First-principles data

4H-SiC [P63mc], Cr on Si's site, in its lowest form at each charge
functional: DFT (r2SCAN)
remark: not checked against measurements
(1−/0) CTL above the VBM: 2.23 eV
pressure coefficient of the (0/-1) transition level relative to the valence band maximum: 11 meV/GPa
pressure coefficient of EC − ε(0/-1): -9 meV/GPa
lab value: SiC (4H, P63mc): defect level below the conduction band 0.18 eV (for Cr, acceptor, cubic site, DLTS and radiotracer)

Ru interstitial in a-MgSiO3, q = +2, midgap Fermi level, mean over the most stable site in each supercell
functional: DFT (r2SCAN)
remark: not checked against measurements; a learned potential made the glass; the glass settled further in some cells
solution energy with bulk ruthenium as the reference state: 4.14 eV
solution energy relative to a free Ru atom: -2.13 eV

decomposition of adsorbed RuO(C6H6) to adsorbed RuO and adsorbed C6H6 on the Ru(10-15) surface
functional: rev-vdW-DF2
d(Ru–C) at the transition state for the bond being cleaved: 2.61 Å
abs(ν_imag) at the TS, rigid slab: 64 cm-1
total net Bader charge of the adsorbed species in the TS geometry: -0.90 e
change in forward activation energy on including zero-point energy: 0.01 eV

bare MgO(100) slab, etch step *MgF + HF(g) → *MgF-F + H (on 1 O) (HF splitting its H-F bond; once the site has reacted with 1 HF), 1.41 nm² supercell
functional: RPBE//r2SCAN+rVV10
remark: not checked against measurements
reactant adsorption energy (negative if bound): -0.84 eV

the gas-phase dissociative electron attachment e⁻ + ZrCp(OH)3 → Zr(OH)3⁻ + Cp
functional: PBE0-D3(BJ)//ωB97X-D3(BJ)
remark: not checked against measurements
thermochemical reaction threshold ΔE(0 K): 3.64 eV

amorphous Ga2O3, Ga atom (bonded to 4 O; 3.25 Å from the defect) at an O vacancy holding one H (charge -1; as H on metal; the missing O was bonded to 3 Ga; nearest metals Ga at 1.3 Å, Ga at 1.8 Å, Ga at 2.5 Å, Ga at 3.0 Å and Ga at 3.1 Å)
functional: DFT (r2SCAN)
remark: not checked against measurements; a learned potential made the glass; metals trap two of the electrons, and in HSE06 such forms are almost never as stable as charge +1; without the cell's charged background, about 0.2 eV higher per unit of positive charge; with the core hole its sign may differ
Ga 1s binding energy shift without final-state effects, relative to the Ga average in the defect-free film: -0.01 eV
initial-state chemical shift of the Ga 1s XPS binding energy from the same atom's defect-free value: -0.03 eV

gas-phase reaction InH2(NHtBu) → InH + tBuNH2
functional: PBE0-D3(BJ)
remark: not checked against measurements
reaction enthalpy at 298 K: 22.5 kJ/mol
ΔS_rxn at 298 K and 1 bar: 138 J/(mol K)

ZnGaInO4 [P2/m, #10], O self-interstitial, ordered cation arrangement, net magnetization 1 μB (q = -1), 0 μB (q = -2)
functional: HISS
remark: one charge is never the lowest (negative U); this method missed its lab check
(2−/1−) CTL above the VBM: 2.78 eV
(2−/1−) CTL below the CBM: 1.27 eV

HCl adsorbed on Ir(111), with a quarter layer of O in fcc hollows (2×2), coverage 0.98 per nm², intact
functional: r2SCAN+rVV10
remark: at best metastable, as a reacted form is lower in r2SCAN+rVV10
total Bader charge summed over the adsorbate atoms, net of nuclear charge: 0.12 e
ΔWF on adsorption: -0.44 eV

the reaction ScBr3* + AlCl2* → AlBrCl2* + ScBr2* on Al/Sc-terminated Al3Sc(111)
functional: r2SCAN+rVV10//rev-vdW-DF2
remark: the same calculation in rev-vdW-DF2 missed its lab check; the barrier may be too low, as DFT didn't follow the whole path; the top lies below the separated reactants or products
Ea relative to separately adsorbed reactants: 0.57 eV

a rearranged form of amorphous SiO2 with free OH, after adsorbing 5.5 HCl per nm², 1.45 nm² cell
functional: r2SCAN+rVV10
remark: a rebuilt layer, which a real surface needn't reach; one patch of a glass that a learned potential made
Q_Bader (mean) of added Cl bound to 1 Si: -0.78 e
mean Cl-Si bond distance for added Cl coordinated to 1 Si: 2.025 Å

Pbcn-phase Hf0.5Zr0.5O2 with Sc and Ta substituting 3.12% and 3.12% of the cations, respectively, zero pressure, one Hf15Zr15ScTaO64 SQS
functional: HSE06 on r2SCAN+rVV10 geometries
remark: not checked against measurements
total energy difference with respect to the polar Pca2_1 polymorph: 10.8 meV per formula unit

reaction Mo(CH2CHCH2)Cp(CO)2* + O* → Mo(cyclo[CCHCHCHCH])(CH2CHCH2)(CO)2* + OH* on Mo(111)
functional: harmonic transition-state theory on r2SCAN+rVV10//rev-vdW-DF2
remark: the same calculation in rev-vdW-DF2 missed its lab check on barriers; a lower minimum lies just before the saddle
log10 of the forward rate constant in site⁻¹ s⁻¹ at 200 °C and unit coverages: 8.5
log10 of the forward rate constant in site⁻¹ s⁻¹ at 300 °C and unit coverages: 9.3
log10 of the forward rate constant in site⁻¹ s⁻¹ at 400 °C and unit coverages: 9.8

clean Si(001)-2×1 at an in-plane strain of +1.5%, reaction SiHCl3(g) → SiHCl2* + Cl* (dissociative adsorption; the two halves go to the two atoms of one dimer) at whichever two nearby dimer atoms give the lowest path (bare Si and bare Si), surface cell area 2.44 nm²
functional: transition-state theory on HSE06-D3(BJ)//r2SCAN+rVV10
remark: r2SCAN+rVV10 missed its lab check on barriers; a barrierless path may exist
log10 of the rate in s⁻¹ per unoccupied site for gas-phase reactant at 1 Torr crossing the barrier at 400 °C: 3.7
log10 of the rate in s⁻¹ per unoccupied site for gas-phase reactant at 1 Torr crossing the barrier at 600 °C: 3.2
log10 of the rate in s⁻¹ per unoccupied site for gas-phase reactant at 1 Torr crossing the barrier at 800 °C: 2.9
log10 of the rate in s⁻¹ per unoccupied site for gas-phase reactant at 1 Torr crossing the barrier at 1000 °C: 2.7
log10 of the rate coefficient in s⁻¹ for crossing the barrier out of the adsorbed state at 400 °C: 11.2
log10 of the rate coefficient in s⁻¹ for crossing the barrier out of the adsorbed state at 600 °C: 11.4

monoclinic HfO2 [P21/c], interstitial C, charge +1, spin 1/2, about C1 symmetry, nucleus: O with 4 Hf at 2.08 to 2.24 Å, 2.54 Å from the atom with the most spin
functional: hybrid DFT (HSE06)
p-orbital spin population in the atom's PAW sphere: 0.014 electrons

H atom loss from gaseous SnH2(OH) to form SnH(OH)
functional: ωB97M-V//ωB97X-D3(BJ)
remark: not checked against measurements
BDE at 0 K: 1.51 eV